First-principles data

rhombohedral B4 O12 Sc3 Tl1 in R32, no. 155 was studied in r2SCAN+rVV10, where its mean electron mass equals 0.77 electron masses.
benitoite-type BaSi₄O₉ was studied in HSE06 with spin-orbit coupling where it matters, over all directions, where its mean electron mass equals 0.61 electron masses.